Simulation summary

fcc Cu Σ5 (001) twist grain boundary containing Mn, one solute atom per 0.64 nm² / RPBE (remark: the same calculation in r2SCAN missed its lab check) / segregation energy from a substitutional site in bulk Cu (negative if bound) (most stable site) -0.15 eV